Simulation summary

crystal & space group & functional & D(E) averaged from about 0.2 eV below to about 0.2 eV above EF [states/eV per atom] & spin polarization near EF [%] & maximum site-projected spin moment [μB] \\
\hline
Fe₂Pt₃ & I4/mmm & PBEsol & 0.711 & -24.99 & 2.952 \\